DFT results

r²SCAN+rVV10 run on Tl5YBr8 in P1 finished: electric field gradient Vzz at Y = -2.59 ×10²¹ V/m², electric field gradient asymmetry η at the yttrium nucleus = 0.79